At the DFT-r2SCAN level, CS3Y4 in Cmmm, orthorhombic shows a first-neighbor distance r(Y–C) of 2.52 angstrom and a first-neighbor distance r(Y–S) of 2.73 angstrom.
At the DFT-r2SCAN level, Mn13Si2 in P-1, triclinic shows a heat of formation of -0.1 eV/atom.
At the DFT-r2SCAN level, In3PtTi12 in P4/mmm, tetragonal shows a plasma energy of 2.09 eV, a Fermi-surface rms average of vF of 2.51 ×10⁵ m/s, a product of resistivity and mean free path of 30.0 ×10⁻¹⁶ Ω m², a minimum plasma frequency of 1.37 eV, a Drude plasma energy (maximum over directions) of 2.38 eV and an electrical resistivity times electron mean free path (ρ·λ) for transport along the best axis of 23.6 ×10⁻¹⁶ Ω m².
According to DFT-r2SCAN, cascandite (CaHO9ScSi3) has an electron effective mass at 18° from the b axis of 5.0 m_e and an electron effective mass along a direction 19° from the reciprocal axis c* of 9.3 m_e.